At the DFT-r2SCAN level, Ti12CoGa3 (Pmm2, orthorhombic) shows an avg. Bader charge (Ti) of 0.59 e, an avg. Bader charge (Co) of -2.00 e and an avg. Bader charge (Ga) of -1.70 e.